DFT results

GeSi₅N₈ (space group I4̄, tetragonal), +3% biaxial strain in the (001) plane | DFT (PBEsol) | energy relative to the unstrained cell 18.72 meV/atom | mean in-plane stress, positive in tension 10.25 GPa